| Compound | System | Method | Remark | Net spin on all the Al atoms [electrons] | Net spin on all the O atoms [electrons] |
|---|---|---|---|---|---|
| alpha-aluminium oxide | interstitial Al, q = 0, S = 1/2, approximately C3 symmetry | PBEsol on HSE06 geometries | the state is in doubt | 0.64 | 0.36 |